DFT results

the reaction Mo(C6H6)2* → Mo(cyclo[CCHCHCHCHCH])(C6H6)* + H* on Mo(110) precovered with 9.1 CO per nm², 1.75 nm² cell by optB88-vdW//rev-vdW-DF2 (remark: the same calculation in rev-vdW-DF2 missed its lab check on clean surfaces' barriers; the program warned about an electronic state; the barrier may be too low, as DFT didn't follow the whole path; DFT didn't follow the whole path) → activation energy (Ea) relative to the adsorbed reactant state 0.74 eV
the reaction HCHO* → CH2* + O* on Ru(0001) precovered with 2.9 PF3 per nm², 1.02 nm² cell by optB88-vdW//rev-vdW-DF2 (remark: the same calculation in rev-vdW-DF2 missed its lab check on clean surfaces' barriers) → activation energy (Ea) relative to the adsorbed reactant state 0.86 eV, transition-state energy relative to the separately adsorbed products 1.81 eV, transition-state destabilisation relative to the clean surface, both energies referenced to the gas (positive = less stable) -0.01 eV
elementary step Ir(acac)3* → Ir(CH3C(O)CC(CH3)O)(acac)2* + H* on Ir(211) with 5.5 NH nm⁻² preadsorbed, 1.82 nm² cell, acac: acetylacetonate by r²SCAN+rVV10//rev-vdW-DF2 (remark: the same calculation in rev-vdW-DF2 missed its lab check on clean surfaces' barriers; the layer rearranges into a higher form than its reference, and a lower one may exist; the search may have missed a lower arrangement of the layer) → activation energy (Ea) relative to the adsorbed reactant state 0.92 eV, transition-state destabilisation relative to the clean surface, both energies referenced to the gas (positive = less stable) 2.44 eV
elementary step RhCl(PF3)2* → RhCl(PF3)* + PF3* over Rh(211) in the presence of 7.9 preadsorbed CH3 species per nm², 1.78 nm² cell by optB88-vdW//rev-vdW-DF2 (remark: the same calculation in rev-vdW-DF2 missed its lab check on clean surfaces' barriers; the layer rearranges into a higher form than its reference, and a lower one may exist; a pose with a barely broken bond is lower; an adsorbed state may be short-lived; the search may have missed a lower arrangement of the layer; only an estimate, as no saddle converged) → activation energy (Ea) relative to the adsorbed reactant state 0.08 eV
the reaction Al(CH3)2Cl* → Al(CH3)Cl* + CH3* on Al/Ni-terminated NiAl(110) precovered with 7.5 CH3 per nm², 0.94 nm² cell by r²SCAN+rVV10//rev-vdW-DF2 (remark: the same calculation in rev-vdW-DF2 missed its lab check on clean surfaces' barriers; an adsorbed state may be short-lived; the layer has a lower arrangement that the search missed; the barrier may be far too high, as the path may not begin at the reactant's lowest pose; the saddle has no imaginary mode on a rigid slab; the layer rearranges into a higher form than its reference, and a lower one may exist) → activation energy (Ea) relative to the adsorbed reactant state 1.04 eV
SiH3N(CH3)2* → SiH2N(CH3)2* + H* on Si-terminated C54-TiSi2(111) with 10.3 Cl/nm² preadsorbed, 1.36 nm² cell by RPBE//rev-vdW-DF2 (remark: the surface itself rearranges; the layer rearranges into a lower form than its reference; it may split as it lands; the layer has a lower arrangement that the search missed; counts from the reactant's rearranged layer; the top may be too high, as its layer is in a higher form than the reactant's; may include a further rebuilding of the surface; the reactant is unbound in this method, so this means little) → activation energy (Ea) relative to the adsorbed reactant state 2.18 eV
the reaction Co(iPr-amd)2* → Co(CH3CH(CH3)NC(CH2)NCH(CH3)CH3)(iPr-amd)* + H* on Si-terminated CoSi2(111) precovered with 4.0 CH3 per nm², 1.49 nm² cell, iPr-amd: N,N'-diisopropylacetamidinate by r²SCAN+rVV10//rev-vdW-DF2 (remark: the same calculation in rev-vdW-DF2 missed its lab check on clean surfaces' barriers; may be bound too weakly, as this method favours another spin) → activation energy (Ea) relative to the adsorbed reactant state 1.48 eV, transition-state energy relative to the gas-phase reactant 0.55 eV
CHCHCHCHC(a) → CCHCHCHC(a) + H(a) on the Pt(111) facet by optB88-vdW//rev-vdW-DF2 (remark: the same calculation in rev-vdW-DF2 missed its lab check) → activation energy (Ea) relative to the adsorbed reactant state 0.63 eV
adsorbed CH3OH splitting into adsorbed CH3 and OH on the η2-CuAl(001) slab (Al/Cu-terminated, axes b < c < a) by r²SCAN+rVV10//rev-vdW-DF2 (remark: the same calculation in rev-vdW-DF2 missed its lab check) → activation energy (Ea) relative to the adsorbed reactant state 1.25 eV, transition-state energy relative to the gas-phase reactant 0.15 eV
reaction Ru(tmm)(CO)3* → Ru(CH2C(CH)CH2)(CO)3* + H* on Al-terminated RuAl(100) precovered with 14.9 Al per nm², 1.61 nm² cell, tmm: trimethylenemethane by optB88-vdW//rev-vdW-DF2 (remark: the same calculation in rev-vdW-DF2 missed its lab check on clean surfaces' barriers; the surface itself rearranges; an adsorbed state may be short-lived; the layer is metastable; a lower path, on which other bonds change too, may exist) → activation energy (Ea) relative to the adsorbed reactant state 2.24 eV